Simulation summary

Zr substituting for one Mo atom at a depth of 3.1 Å in Si-terminated tetragonal MoSi$_2$(112) by rev-vdW-DF2 → height of Zr above the clean surface's top atoms -2.86 Å, displacement of Zr from the lattice site 0.21 Å, distance from Zr to the nearest Si 2.69 Å, distance from Zr to the nearest Mo 3.08 Å, Bader charge of Zr 1.18 e, largest displacement of a host atom 0.57 Å
the gas-phase dissociative ionization e⁻ + TaCl5(NH3) → TaCl4(NH3)⁺ + Cl + 2 e⁻ by r²SCAN-D4//ωB97X-D3(BJ) (remark: not checked against measurements) → thermochemical threshold energy at 0 K 10.44 eV
NH2 adsorbed on a free monolayer of WSe2, coverage 0.66 per nm², intact by r²SCAN+rVV10 → deformation energy of the surface 0.00 eV, deformation energy of the adsorbate 0.00 eV, interaction energy of the deformed adsorbate and surface -0.20 eV, nonlocal dispersion term of the adsorption energy -0.10 eV, zero-point energy change on adsorption 0.06 eV, highest harmonic wavenumber of the adsorbate 3448 cm-1
amorphous indium gallium zinc oxide with an atomic ratio of In:Ga:Zn = 2:3:1, Ga atom (bonded to 5 O; 3.61 Å from the defect) at an O vacancy holding one H (charge +1; as H on metal; the missing O was bonded to 2 In and 1 Ga; nearest metals Ga at 1.7 Å, In at 2.1 Å, In at 3.3 Å, In at 3.5 Å and Ga at 3.6 Å) by DFT-r2SCAN (remark: not checked against measurements; a learned potential made the glass; without the cell's charged background, about 0.2 eV higher per unit of positive charge; with the core hole its sign may differ) → initial-state Ga 1s binding-energy shift (relative to its element's mean in the defect-free film) -0.07 eV, initial-state Ga 1s binding-energy shift (relative to the same atom without the defect) 0.20 eV